CoRhPdSn in F-43m, at 15 GPa by DFT-PBEsol => a-axis lattice constant 6.038 Å, mass density 11.68 g/cm³, ⟨d_NN⟩ 2.614 Å, average nearest-neighbor distance at the 8-coordinate Co site 2.614 Å
tetragonal ordered HfGe₀.₅Si₀.₅O₄ in I-4, at 12 gigapascals by DFT-PBEsol => a-axis lattice constant 4.719 Å, lattice parameter c 10.21 Å, mass density 8.557 g/cm³, ⟨d_NN⟩ 1.768 Å, shortest Hf nearest-neighbour distance 2.068 Å, maximum first-shell Hf–neighbour separation r_max 2.226 Å
Sr4Cr2O7 in Cmce by PBE+U => a-axis lattice constant 13.04 Å, lattice constant b 5.534 Å, lattice parameter c 10.67 Å
trigonal ordered Mg₀.₅Zn₀.₅O in P3m1, biaxial ε_∥ = +1.5%, (11-20) plane by DFT-PBE => a-axis lattice constant 3.326 Å, lattice parameter c 5.286 Å, mass density 4.050 g/cm³, ⟨d_NN⟩ 2.005 Å, shortest O nearest-neighbour distance 1.992 Å, maximum first-shell O–neighbour separation r_max 2.020 Å
tetragonal LuLiO₂ in I4₁/amd by DFT-PBEsol => a-axis lattice constant 4.310 Å, lattice parameter c 9.884 Å, mass density 7.737 g/cm³, ⟨d_NN⟩ 2.170 Å [experiment: a = 4.37, c = 9.995 Å (α-RELiO2 (α-FeLiO2 type))]
monoclinic Ag₅Au₃ in Pm, -2% uniaxial deformation along [100] by DFT-PBEsol => a-axis lattice constant 6.718 Å, lattice constant b 2.882 Å, lattice parameter c 6.914 Å, mass density 14.03 g/cm³, ⟨d_NN⟩ 2.836 Å, shortest Au nearest-neighbour distance 2.825 Å
BaLa3Cr4O12 in Pm by PBE+U => a-axis lattice constant 5.556 Å, lattice constant b 7.924 Å, lattice parameter c 5.591 Å, conventional unit-cell parameter β 90.40 degrees
monoclinic MoV₂KO₈ in C2/m by PBE+U => a-axis lattice constant 9.753 Å, lattice constant b 5.652 Å, lattice parameter c 7.551 Å, conventional unit-cell parameter β 90.70 degrees
TiWSi4 in Amm2, -1.2% biaxial strain in the (001) plane by DFT (r2SCAN) => a-axis lattice constant 3.803 Å, lattice constant b 3.331 Å, lattice parameter c 13.06 Å, mass density 6.903 g/cm³, ⟨d_NN⟩ 2.527 Å, shortest W nearest-neighbour distance 2.583 Å
orthorhombic MoMnO₄ in Cmmm, biaxial ε_∥ = +0.5%, (010) plane by DFT (LDA) => a-axis lattice constant 6.417 Å, lattice constant b 6.541 Å, lattice parameter c 2.796 Å, mass density 6.080 g/cm³, ⟨d_NN⟩ 1.887 Å, shortest Mo nearest-neighbour distance 1.933 Å [experiment: unstrained MoMnO4 (C2/m): density = 4.05 g/cm³]
cubic CoCaO₃ in Pm-3m, at 8 gigapascals by DFT-PBEsol => a-axis lattice constant 3.655 Å, mass density 5.000 g/cm³, ⟨d_NN⟩ 1.979 Å, shortest Ca nearest-neighbour distance 2.584 Å, maximum first-shell Ca–neighbour separation r_max 2.584 Å, dilatation ΔV/V -3.929 % [experiment: CoCaO3 (cubic perovskite, Pm-3m) at ambient pressure: a = 3.734 Å]
Ta6MnCoC8 in C2/m, +2% biaxial strain in the (100) plane by DFT-PBEsol => a-axis lattice constant 11.81 Å, lattice constant b 4.487 Å, lattice parameter c 6.477 Å, mass density 13.04 g/cm³, ⟨d_NN⟩ 1.885 Å, shortest Co nearest-neighbour distance 2.067 Å
orthorhombic Co₂Fe₃ in Fmmm, biaxial ε_∥ = +2%, (100) plane by DFT-PBEsol => a-axis lattice constant 2.719 Å, lattice constant b 4.026 Å, lattice parameter c 20.17 Å, mass density 8.587 g/cm³, ⟨d_NN⟩ 2.422 Å, shortest Fe nearest-neighbour distance 2.420 Å
monoclinic CrCuO₂ in C2/m by DFT-PBEsol => a-axis lattice constant 4.931 Å, lattice constant b 2.958 Å, lattice parameter c 5.962 Å, mass density 5.835 g/cm³, ⟨d_NN⟩ 1.872 Å, conventional unit-cell parameter β 105.1 degrees
orthorhombic TaTlO₄ in Cmc2₁ by DFT-PBE => a-axis lattice constant 3.758 Å, lattice constant b 16.42 Å, lattice parameter c 5.587 Å, mass density 8.655 g/cm³, ⟨d_NN⟩ 2.045 Å
trigonal ordered NbW₀.₅Mo₀.₅S₄ in P3m1 by r2SCAN+D3(BJ) => a-axis lattice constant 3.249 Å, lattice parameter c 24.46 Å, mass density 5.363 g/cm³, ⟨d_NN⟩ 2.435 Å, shortest Mo nearest-neighbour distance 2.418 Å, maximum first-shell Mo–neighbour separation r_max 2.420 Å
rhombohedral ordered Mg₀.₇₅Zn₀.₂₅O in R3m, biaxial ε_∥ = -1%, (0001) plane by DFT-PBE => a-axis lattice constant 2.977 Å, lattice parameter c 60.45 Å, mass density 4.344 g/cm³, ⟨d_NN⟩ 2.120 Å, shortest Zn nearest-neighbour distance 2.144 Å, maximum first-shell Zn–neighbour separation r_max 2.154 Å
Hf2Ti2AlN3 in P-3m1, at 16 GPa by DFT-PBEsol => a-axis lattice constant 3.008 Å, lattice parameter c 23.42 Å, mass density 9.443 g/cm³, ⟨d_NN⟩ 2.192 Å, shortest Ti nearest-neighbour distance 2.044 Å, maximum first-shell Ti–neighbour separation r_max 2.110 Å
trigonal ordered Hf₀.₂Ti₀.₈Se₂ in P-3m1, at 1.5 gigapascals by PBE+D3(BJ) => a-axis lattice constant 3.506 Å, lattice parameter c 28.91 Å, mass density 6.260 g/cm³, ⟨d_NN⟩ 2.558 Å, shortest Hf nearest-neighbour distance 2.628 Å, maximum first-shell Hf–neighbour separation r_max 2.628 Å
Al2PAs in R3m, -3% uniaxial strain along [0001] by DFT-PBEsol => a-axis lattice constant 3.968 Å, lattice parameter c 18.74 Å, mass density 3.116 g/cm³, ⟨d_NN⟩ 2.373 Å, shortest As nearest-neighbour distance 2.422 Å, maximum first-shell As–neighbour separation r_max 2.426 Å
orthorhombic B₄P₂AsSb in Pmm2, +2% uniaxial deformation along [001] by DFT (r2SCAN) => a-axis lattice constant 3.356 Å, lattice constant b 6.721 Å, lattice parameter c 4.889 Å, mass density 4.545 g/cm³, ⟨d_NN⟩ 2.038 Å, shortest P nearest-neighbour distance 1.996 Å
rhombohedral GaInCd₃O₆ in R3m, at 10 gigapascals by DFT-PBEsol => a-axis lattice constant 3.382 Å, lattice parameter c 44.40 Å, mass density 6.999 g/cm³, ⟨d_NN⟩ 2.090 Å, average nearest-neighbor distance at the 6-coordinate Ga site 2.123 Å
PdNiGe2 in P21/m by DFT (LDA) => a-axis lattice constant 5.507 Å, lattice constant b 3.467 Å, lattice parameter c 5.938 Å, mass density 9.092 g/cm³, ⟨d_NN⟩ 2.368 Å, conventional unit-cell parameter β 90.30 degrees
monoclinic FeNiRbF₆ in C2/c by PBE+U => a-axis lattice constant 10.43 Å, lattice constant b 10.44 Å, lattice parameter c 7.293 Å, conventional unit-cell parameter β 134.4 degrees
tetragonal Sn₈Zn₃Eu in I4₁/amd by PBE+U => a-axis lattice constant 12.39 Å, lattice parameter c 8.446 Å
monoclinic InTe in C2/m, biaxial ε_∥ = +0.75%, (001) plane by PBE+D3(BJ) => a-axis lattice constant 12.47 Å, lattice constant b 4.490 Å, lattice parameter c 4.651 Å, mass density 6.591 g/cm³, ⟨d_NN⟩ 2.888 Å, shortest Te nearest-neighbour distance 2.909 Å [experiment: unstrained InTe (I4/mcm): density = 6.29 g/cm³ (298 K)]
GaAlP2 in R3m by DFT-PBE => a-axis lattice constant 3.893 Å, lattice parameter c 19.07 Å, mass density 3.157 g/cm³, ⟨d_NN⟩ 2.382 Å
rock salt LiI, at 4 gigapascals by DFT (r2SCAN) => a-axis lattice constant 5.734 Å, mass density 4.715 g/cm³, ⟨d_NN⟩ 2.867 Å, shortest I nearest-neighbour distance 2.867 Å, maximum first-shell I–neighbour separation r_max 2.867 Å, dilatation ΔV/V -12.47 % [experiment: LiI (Fm-3m) at ambient pressure: density = 4.1 g/cm³; LiI (rock salt, Fm-3m) at ambient pressure: a = 6 Å (X-ray diffraction)]
tetragonal VLi₅P₂O₉ in I4/mcm by DFT-PBE => a-axis lattice constant 9.300 Å, lattice parameter c 7.883 Å, mass density 2.840 g/cm³, ⟨d_NN⟩ 1.719 Å, shortest P nearest-neighbour distance 1.546 Å, maximum first-shell P–neighbour separation r_max 1.567 Å
triclinic Ge₂BiSbTe₅ in P1 by DFT-PBE => a-axis lattice constant 6.224 Å, lattice constant b 7.480 Å, lattice parameter c 7.525 Å, mass density 6.236 g/cm³, ⟨d_NN⟩ 2.861 Å
LiMnP2 in P21/c by DFT-PBE => a-axis lattice constant 6.083 Å, lattice constant b 4.073 Å, lattice parameter c 9.811 Å, conventional unit-cell parameter β 118.1 degrees
SrCo3O4 in P1 by PBE+U => a-axis lattice constant 5.801 Å, lattice constant b 5.803 Å, lattice parameter c 5.826 Å